According to r2SCAN on PBEsol geometries, randomly distributed Ru_Ti substitutional defects in TiSi2 (titanium disilicide) in Fddd, No. 70 (6.2 defects per 100 lattice sites, i.e. 19% of the Ti sublattice) has a rough share of the projected density of states at the Fermi level (on Ti) of 65 %, a rough share of the projected density of states at the Fermi level (on Si) of 17 % and a rough share of the projected density of states at the Fermi level (on Ru) of 19 %.
According to r2SCAN on PBEsol geometries, randomly placed Mg atoms on W sites in W in Im-3m (6.0 per 100 lattice sites) has a rough share of the projected density of states at the Fermi level (on W) of 99 % and a rough share of the projected density of states at the Fermi level (on Mg) of 1 %.
At the r2SCAN on PBEsol geometries level, randomly placed W atoms on Cu sites in Cu in Fm-3m (12.0 per 100 lattice sites) shows a rough share of the projected density of states at the Fermi level (on Cu) of 62 % and a rough share of the projected density of states at the Fermi level (on W) of 38 %.
According to r2SCAN on PBEsol geometries, randomly distributed Ag_Al substitutional defects in CuAl2 (copper dialuminide) in I4/mcm, No. 140 (11.9 defects per 100 lattice sites, i.e. 18% of the Al sublattice) has a rough share of the projected density of states at the Fermi level (on Cu) of 50 %, a rough share of the projected density of states at the Fermi level (on Al) of 34 % and a rough share of the projected density of states at the Fermi level (on Ag) of 16 %.
At the r2SCAN on PBEsol geometries level, randomly placed Ru atoms on Ti sites in TiN in Fm-3m (2.9 per 100 lattice sites, or 6% of the Ti sites) shows a rough share of the projected density of states at the Fermi level (on Ti) of 84 %, a rough share of the projected density of states at the Fermi level (on N) of 11 % and a rough share of the projected density of states at the Fermi level (on Ru) of 5 %.